| compound | system | functional | remark | result |
|---|---|---|---|---|
| bare Ru(0001) surface | reaction APTES → C9H22NO3Si* + H* (by C-H scission; APTES = (3-aminopropyl)triethoxysilane), 1.01 nm² supercell | rev-vdW-DF2//r²SCAN+rVV10 | r2SCAN+rVV10 missed its lab check on barriers; crowded by its periodic images | ΔE‡ (from the adsorbed state) 0.44 eV; ETS relative to the separated reactants -1.68 eV |
| hydroxylated α-cristobalite SiO2(101) with 4.9 single silanols per nm² | etch step (*O)3SiF + CH2F2(g) → (*O)2SiF2 + *OCH2F (CH2F2 breaking the Si-O back bond), 1.63 nm² surface cell | rev-vdW-DF2//r²SCAN+rVV10 | r2SCAN+rVV10 missed its lab check on barriers | ΔE‡ relative to the adsorbed state 2.58 eV; transition state energy with respect to the separated reactants 2.24 eV; transition-state energy relative to the final state, ETS − EFS 1.86 eV |
| amorphous WO3 with 4.1 OH/nm² (model of the native oxide on W) | reaction butanal → C4H7O* + H* (by C-H scission), 1.46 nm² supercell | HSE06-D3(BJ)//r²SCAN+rVV10 | r2SCAN+rVV10 missed its lab check on barriers; a higher saddle may lie on the way; an unconfirmed saddle; its electronic state is in doubt; one patch of a glass that a learned potential made | ΔE‡ (from the adsorbed state) 2.38 eV; ETS relative to the separated reactants 1.38 eV |
| non-crystalline Al2O3 with 7.2 surface OH groups per square nanometer | reaction [C5H7O2]* + Mo(PhEt)2 → [C5H7O2]Mo(PhEt)* + PhEt (Mo(PhEt)2 = bis(ethylbenzene)molybdenum) at a full inhibitor layer of acetylacetone (enol) (bound by Hacac + OH* → C5H7O2* + H2O; 3.6 per nm²), less one molecule per cell,, 1.11 nm² supercell | r²SCAN+rVV10 | not checked against measurements; a lower path may exist; crowded by its periodic images; from a constrained structure, not a true saddle; one patch of a glass that a learned potential made; the slab has a lower form | ΔE‡ (from the adsorbed state) 3.02 eV |
| amorphous HfO2 with 6.7 OH per nm² | reaction O-H* + Hf(MeCp)2Me(OMe) → O-Hf(MeCp)2Me* + MeOH (Hf(MeCp)2Me(OMe) = methoxo(methyl)bis(methylcyclopentadienyl)hafnium), 1.19 nm² cell | r²SCAN+rVV10 | this method missed its lab check on barriers; a lower path may exist; one patch of a glass that a learned potential made | ΔE‡ (from the adsorbed state) 0.85 eV; ETS relative to the separated reactants -0.71 eV |
| otherwise clean Ge(001)-2×1 | reaction Cl* + H* → HCl(g) (recombinative desorption) at neighbouring atoms of two dimers in one row (Ge-Cl and Ge-H), 2.56 nm² cell | rev-vdW-DF2//r²SCAN+rVV10 | r2SCAN+rVV10 missed its lab check on barriers | E_act 1.16 eV; activation energy of the reverse reaction starting from the adsorbed products 0.03 eV; overall barrier height, largest energy difference between any state and a later, higher one, counting desorption 1.45 eV |
| amorphous TiO2 with 4.1 OH per nm² | reaction TiCl4 → TiCl3* + Cl*, 1.46 nm² cell | rev-vdW-DF2//r²SCAN+rVV10 | r2SCAN+rVV10 missed its lab check on barriers; one patch of a glass that a learned potential made; the adsorbed molecule has a nearly broken bond | ΔE‡ (from the adsorbed state) 0.54 eV |
| Si(001)-(2×1):H at an in-plane strain of −1.5% | reaction Sn (second layer) + Si (top layer) → Sn (top layer) + Si (second layer) (direct exchange between the top two layers; the two bonded atoms swap places directly, with no adatom or vacancy to help), 2.29 nm² surface cell | HSE06-D3(BJ)//r²SCAN+rVV10 with a ωB97M-V cluster correction | not checked against measurements | E_act 3.37 eV; reverse barrier height Eb,rev 3.34 eV |
| otherwise H-covered Si(110) | reaction I* + H* → HI(g) (recombinative desorption) at two top atoms that surface each other across a trough (Si-I and Si-H), 1.25 nm² cell | RPBE//r²SCAN+rVV10 | r2SCAN+rVV10 missed its lab check on barriers; no saddle was found | E_act 2.57 eV |
| bare Si(001)-2×1 capped with three atomic layers of Ge | reaction AsH3(g) → AsH2* + H* (dissociative adsorption) at the two atoms of one dimer (bare Ge and bare Ge), 2.36 nm² surface cell | r²SCAN+rVV10 | this method missed its lab check on barriers | transition-state energy relative to the adsorbed state 0.78 eV; ETS relative to separated reactants -0.06 eV; reverse barrier height Eb,rev 1.67 eV |
| hydrogen-terminated Si(001)-2×1 surface with one phosphorus atom just beneath the reaction site | reaction H* + H* → H2(g) (recombinative desorption) at the two atoms of one dimer (Si-H and Si-H), 2.36 nm² surface cell | RPBE//r²SCAN+rVV10 | r2SCAN+rVV10 missed its lab check on barriers | E_act 2.06 eV; activation energy of the reverse reaction starting from the adsorbed products 1.10 eV |
| amorphous MoO3 with 4.1 OH per nm² (a model of molybdenum's native oxide) | reaction O-H* + butanal → O-(butanal·H)*, 1.46 nm² cell | ωB97M-V//r²SCAN+rVV10 | r2SCAN+rVV10 missed its lab check on barriers; from a constrained structure, not a true saddle; one patch of a glass that a learned potential made | ΔE‡ (from the adsorbed state) 0.74 eV; ETS relative to the separated reactants -0.25 eV |